First-principles data

- a-In–Ga–Zn–O with cation ratio In:Ga:Zn = 3:1:1, In atom (bonded to 5 O; 3.52 Å from the defect) at interstitial H (charge -1; as a hydroxyl; nearest metals Ga at 2.5 Å, In at 2.6 Å, In at 2.6 Å, Ga at 2.6 Å and In at 3.1 Å): LAK on r²SCAN geometries (remark: such values missed their lab check, which had only other elements; a learned potential made the glass; metals trap two of the electrons, and in HSE06 such forms are almost never as stable as charge +1) ¹¹⁵In NQCC (C_Q) 234 MHz
- free-standing slab model of the anatase (I41/amd) TiO2 (101) surface containing 6 cation layers, (2×1) surface supercell, unpassivated, 2 In_Ti + 1 V_O per 39 Å², dopants in the top cation layer: LDA on r²SCAN+rVV10 geometries (remark: the same calculation in r2SCAN+rVV10 missed its lab check) In segregation energy relative to the film center, negative when favorable -0.289 eV per In
- a-In–Ga–Zn–O with cation ratio In:Ga:Zn = 2:1:2, O atom (bonded to 1 In, 1 Ga and 2 Zn; 2.87 Å from the defect) at an O vacancy (charge 0; the missing O was bonded to 2 In and 2 Ga; nearest metals In at 1.9 Å, Ga at 2.1 Å, Ga at 2.2 Å, In at 2.4 Å and Zn at 2.9 Å): LAK on r²SCAN geometries (remark: such values missed their lab check; a learned potential made the glass; it may ionize in a larger cell; the sign means little, as η is near 1) ¹⁷O C_Q -3.40 MHz
- ZnO, silver-for-zinc substitution neighboring a nitrogen-for-oxygen substitution, charge -1, spin 1/2, about C3v symmetry, nucleus: O with 4 Zn at 1.95 to 2.02 Å, 3.08 Å from the atom with the most spin, mean of 3 alike: r²SCAN on HSE06 geometries ¹⁷O quadrupole coupling constant 0.51 MHz, local spin population from Voronoi analysis 0.019 electrons
- Pca2₁ HfO2 with 6.25% Gd on cation sites, compensated by vacancies on 1.56% of O sites, on a (001) polar-phase template at +2% epitaxial strain, in its own energetically favored orientation, one Hf30Gd2O63 quasirandom configuration: r²SCAN+rVV10 volume/cation 34.26 Å^3, average in-plane normal stress, (σ_1 + σ_2)/2, tension positive 5.7 GPa
- Pb diffusion along the Σ5 (310)[001] symmetric tilt grain boundary in fcc Rh: DFT-PBEsol (remark: the same calculation in r2SCAN missed its lab check; may depend on the cell's width) minimum activation energy over directions, referenced to bulk diffusion -1.20 eV, activation energy of the triple product sδD_gb minus that of bulk diffusion (easiest direction) -2.34 eV
- OH-terminated m-HfO2(-111) (terminal OH: 2.3 nm⁻², bridging OH: 2.3 nm⁻²), C atom (in C6H17HfN2; bonded to 3 H and N; one of 2 alike) of the adsorbed product of the step O-Hf(NEtMe)3* → O-HfH(NEtMe)2* + MeN=CHMe (earlier: Hf(NEtMe)4 binds at O-H and loses NEtMe as HNEtMe), θ = 0.76 nm⁻²: HSE06 ΔSCF on r²SCAN+rVV10 geometries (remark: not checked against measurements; the product may have lower forms) C 1s core-level shift (CLS) vs. C bonded to 3 H and N in gas-phase TEMAH, averaged over 4 such atoms -0.23 eV
- Ta(CH3)3Cl2* dissociation to Ta(CH3)2Cl2* and CH3* on the Si-terminated TaSi2(10-12) surface at a precoverage of 6.5 I nm⁻², in-plane cell area 1.53 nm²: optB88-vdW//rev-vdW-DF2 (remark: the same calculation in rev-vdW-DF2 missed its lab check on clean surfaces' barriers; the surface itself rearranges; an adsorbed state may be short-lived; the layer rearranges into a higher form than its reference, and a lower one may exist; the search may have missed a lower arrangement of the layer; only an estimate, as no saddle converged) activation energy from the adsorbed reactant 1.90 eV
- α-cristobalite SiO2(101) with 4.9 single silanols per nm², reaction O-Mn(iPr-amd)* + N2H4 → O-Mn(NHNH2)* + HiPr-amd (co-reactant's ligand exchange; following O-H* + Mn(iPr-amd)2 → O-Mn(iPr-amd)* + HiPr-amd; the grafted Mn is bonded to one O and one OH of the surface; iPr-amd = N,N'-diisopropylacetamidinato), 1.63 nm² cell: HSE06-D3(BJ)//r²SCAN+rVV10 (remark: r2SCAN+rVV10 missed its lab check on barriers; a barrierless path may exist; a lower path may exist) activation energy from the adsorbed state 0.77 eV, apparent barrier referenced to separated reactants -0.37 eV, ΔE‡_rev (adsorbed products) 0.12 eV, overall barrier height, largest energy difference between any state and a later, higher one, counting desorption 2.00 eV
- GaN, interstitial molybdenum, at the global minimum of its migration energy profile: DFT-r2SCAN (remark: a rival form or path lies close; not checked against measurements) relaxation volume for q = +2, E_F at the VBM 19.0 Å^3, relaxation volume at charge +2, Fermi level at the bottom of the conduction band 30.4 Å^3
- protolytic elimination of HCl from SiH2Cl2 + CH3C(O)OH to form SiH2ClOC(CH3)(O) in the gas phase: transition-state theory with Eckart tunneling on r²SCAN-D4//ωB97X-D3(BJ) (remark: the same calculation in ωB97M-V missed its lab check on rates) log10 of the bimolecular rate constant in cm³/(molecule·s) at 100 °C (high-pressure limit) -21.2, log10 of the bimolecular rate constant in cm³/(molecule·s) at 200 °C (high-pressure limit) -19.9, log10 of the bimolecular rate constant in cm³/(molecule·s) at 300 °C (high-pressure limit) -19.0, log10 of the bimolecular rate constant in cm³/(molecule·s) at 400 °C (high-pressure limit) -18.4
- bare β-Ga2O3(010), ordered monolayer of the sulfonic acid C12H26O3S (R-SO3H → RSO3* + H*, R = dodecyl, H* on a surface anion): BEEF-vdW on rev-vdW-DF2 geometries (remark: this kind of calculation missed its lab check) most stable coverage by energy per molecule (among 1.46, 2.91 and 4.37) 1.46 molecules/nm²
- NbF5 + In(CH3)3 → Nb(CH3)F4 + In(CH3)2F ligand-exchange transition state in the gas phase, S = 0 pathway, step 2 of 2: ωB97X-D3(BJ) length of the Nb–F bond that is cleaved in the reaction 2.11 Å, Mayer bond order of the reaction's scissile Nb–F bond 0.41, length of the In–C bond that is cleaved in the reaction 2.97 Å, Mayer bond order of the reaction's scissile In–C bond 0.10, Nb-C bond distance (bond that forms during the reaction) 2.21 Å, Nb-C Mayer bond order (bond formed by the reaction) 1.01
- a-Ga-Zn-O (cation ratio Ga:Zn = 1:2), Zn atom (neighbours O at 1.94, 2.02 and 2.04 Å; nearest metal Zn at 2.61 Å; 2.03 Å from the defect) with the most spin in its sphere at an O vacancy holding one H (charge 0; as H on metal; the missing O was bonded to 1 Ga and 3 Zn; nearest metals Ga at 2.0 Å, Zn at 2.0 Å, Zn at 2.3 Å, Zn at 2.4 Å and Ga at 3.6 Å): DFT-r2SCAN (remark: a learned potential made the glass; this form is never the stable one in HSE06) s-channel spin population in the atom's projector augmented-wave sphere 0.084 electrons, atomic p spin population (PAW sphere) 0.073 electrons, d component of the site-projected spin magnetisation (PAW sphere) 0.001 electrons
- reaction Pt(MeCp)* + O* → Pt* + cyclo[C(CH3)(O)CHCHCHCH]* on Pt(111): rev-vdW-DF2 (remark: this method missed its lab check; the saddle is only one stage's, and another may be higher; the barrier may be too low, as DFT didn't follow the whole path; DFT didn't follow the whole path) transition-state energy relative to the separately adsorbed reactants 1.37 eV
- Al3Ir (No. 194), cleavage along the (11-20) plane, Na3As prototype, cleavage across a 2.13 Å interplanar gap, each surface terminated by both Ir and Al: DFT-r2SCAN decohesion stress at 0.15 Å opening without atomic relaxation 14.3 GPa, decohesion stress at 0.3 Å opening without atomic relaxation 21.8 GPa, decohesion stress at 0.45 Å opening without atomic relaxation 24.9 GPa, decohesion stress at 0.54 Å opening without atomic relaxation 25.3 GPa, decohesion stress at 0.6 Å opening without atomic relaxation 25.1 GPa, decohesion stress at 0.8 Å opening without atomic relaxation 22.9 GPa
- a-In-Zn-O (cation ratio In:Zn = 2:1), O atom (bonded to 3 In and 1 Zn; 3.71 Å from the defect) at interstitial H (charge +1; as a hydroxyl; nearest metals Zn at 2.3 Å, Zn at 2.4 Å, In at 2.7 Å, Zn at 2.9 Å and In at 2.9 Å): LAK on r²SCAN geometries (remark: such values missed their lab check; a learned potential made the glass) ¹⁷O C_Q 3.31 MHz
- bare Mo(110), band of the symmetric Si-C stretch of CH3 bonded to Mo and Si (one mode per cell) at the reacting site after the step SiMe3(NMe2) → SiMe3* + NMe2*, 1.1 nm² cell: DFT-PBEsol (remark: not checked against measurements; the product may have lower forms) I_IR per cell (E ⊥ surface) 2.6 km/mol
- HfN (No. 225), free-standing (100) nanofilm (thickness 0.45 nm), 2-monolayer film, J ∥ [001], 300 K: PBEsol + non-self-consistent spin-orbit coupling on rescaled r²SCAN geometries (remark: not checked against measurements) width-normalized ballistic conductance 7.39 G₀/nm, area-specific ballistic conductance G_bal/A 1.28 ×10¹⁵ S/m², (G_bal/A)/(G_bal/A)_bulk 1.22, conductivity relative to bulk at the same constant relaxation time 0.851
- RP-type layered perovskite Ba4Hf3O10, (001) film biaxially strained by +2%, I4/mmm structure, indexed on the parent RP cell with a ≤ b, single domain, clamped at constant strain, 0 K: r²SCAN+rVV10 with PBEsol's Born charges and ε∞ (remark: not checked against measurements; functionals give different space groups) ΔD/(ε_0 ΔE) normal to the film between E = ±1 MV/cm 20.8, electric-field-induced polarisation normal to the film plane at 1 MV/cm 1.75 μC/cm², electrostatic energy density stored at 1 MV/cm along the film normal 0.88 J/cm³
- cleavage of the Ge–O bond by aqueous HF2⁻ in the GeF3-OGe(OH)3 cluster model of GeO2, 3 additional explicit water molecules, 1 M etchant, associative mechanism: ωB97M-V/SMD//B3LYP-D4 (remark: this method missed its lab check; the change with temperature is unreliable) Δ‡G at 80 °C (greatest increase from the reactants or any preceding local minimum, counting those off the path) 55.9 kJ mol⁻¹, lg(k/s⁻¹) per bond from Eyring theory at 80 °C and c(etchant) = 1 mol/L 4.6
- rhombohedral (R3m) InGaZnO4 in which 4% of the Ga is replaced by Ta ([Ta] = 4.9×10²⁰ cm⁻³), Ga and Zn ordered into separate layers, periodic impurities in the neutral charge state, lattice vectors from r2SCAN before doping, SOC off: LAK on r²SCAN geometries (remark: not checked against measurements) E_F − E_C 1.086 eV
- a-In–Ga–Zn–O with cation ratio In:Ga:Zn = 5:1:6, O atom (neighbours In at 2.02 Å (which has 5 O), In at 2.08 Å (5 O), In at 2.17 Å (6 O), In at 2.58 Å (6 O)), defect-free quenched configuration #6, spectral broadening 1 eV, measured ZnO peak used as the energy calibration standard: r²SCAN with half a core hole (remark: such values missed their lab check; a learned potential made the glass) onset energy of the oxygen K-edge NEXAFS spectrum at the 0.25 Mb level 531.13 eV, O K-edge absorption centroid position in the 528–548 eV window 538.41 eV, energy of the 1st of 2 peaks in the oxygen K-edge X-ray absorption spectrum 532.9 eV, O K-edge absorption peak energy (2nd of 2 peaks) 539.7 eV
- Si3H8(ads) → SiH3SiH2SiH2(ads) + H(ads) on Si-terminated Mo3Si(110), N(CH3)2-precovered at 3.7 nm⁻², in-plane cell area 1.35 nm²: RPBE//rev-vdW-DF2 (remark: the layer rearranges into a higher form than its reference, and a lower one may exist; the search may have missed a lower arrangement of the layer) transition-state energy relative to the separately adsorbed products 0.48 eV, apparent activation energy relative to the gas-phase reactant 0.15 eV, E_TS(covered) − E_TS(clean), both relative to the gas phase 0.93 eV